DFT results

one Ir adatom on strained Co(0001) (εxx = εyy = +3%) was studied in RPBE, where its shortest adatom–Co bond length at the saddle point of the hop with the lowest activation energy equals 2.33 Å, its height above the topmost atom of the clean surface at the saddle point of the lowest-barrier hop equals 1.77 Å, its Bader charge at the saddle point for the most favorable hop equals -0.51 e and its Hirshfeld spin moment (absolute value) of the diffusing adatom at the top of the lowest hopping barrier equals 1.47 Bohr magnetons.